Simulation summary

Tl<sub>5</sub>F<sub>3</sub>Br<sub>2</sub> (space group C2/m) / PET-MAD-S 1.6 (machine-learned potential) / compression modulus: 10 GPa
IrCo<sub>3</sub>Ni<sub>2</sub> (space group P3m1) / GGA-PBEsol / compression modulus: 248 GPa
YZnPS (space group R-3m) / rev-vdW-DF2 / compression modulus: 48 GPa
Cu3AgZn2Si2S8 (space group C2) / PET-MAD-S 1.6+D3(BJ) (machine-learned potential) / compression modulus: 80 GPa
NiNb<sub>2</sub>S<sub>6</sub> (space group C2/m) / rVV10 / compression modulus: 47 GPa
SrCuMnGe<sub>2</sub> (space group I-4m2) / PET-OMat-S (machine-learned potential) / compression modulus: 64 GPa
Mg<sub>2</sub>FeGa<sub>3</sub> (space group P6<sub>3</sub>/mmc) / MACE-MPA-0 (machine-learned potential) / compression modulus: 65 GPa
InAu2Sb (space group P-6m2) / MACE-MPA-0 (machine-learned potential) / compression modulus: 75 GPa
Sr<sub>4</sub>Al<sub>3</sub>Ga<sub>3</sub> (space group Amm2) / GGA-PBEsol / compression modulus: 38 GPa
Cd<sub>2</sub>HgZn<sub>2</sub>S<sub>5</sub> (space group Cm) / PET-OMat-S (machine-learned potential) / compression modulus: 58 GPa
YAgIn<sub>5</sub> (space group P4/mmm) / PET-OMAD-S (machine-learned potential) / compression modulus: 58 GPa
Sc4GaAlN2 (space group P-6m2) / GGA-PBEsol / compression modulus: 114 GPa